Computed values

| Compound | Space group | Case | Method | Work function Φ [eV] |
|---|---|---|---|---|
| Fe3C-type Pt3Si (110) surface | - | - | r²SCAN | 5.36 |
| IrSn2 | Cmce | (201) surface | r²SCAN | 4.62 |